First-principles data

When a neutral In vacancy (site 1 of 2) in NaIn2BiI6 (space group R3) (30-atom cell, from the pure elements) is calculated with SevenNet-0 (machine-learned potential), the E_form is 0.5 eV.